Crystal  Case  Functional  Remark  Ground-state intrinsic atomic orbital (IAO) charge on the silicon atom [e]
nitrided SiO2 on Si(110)  Si atom (bonded to 1 O at 1.61 Å, 1 N at 1.78 Å and 2 Si at 2.32 to 2.40 Å; 1.8 Å from the defect's centre; 0.7 Å into the Si from the interface) at an N dangling bond (backed by two Si) (charge +1; 0.2 Å into the Si from the interface) in a stack  HSE06 hybrid DFT  one small model of the interface; the defect has rebonded away from its first site  0.90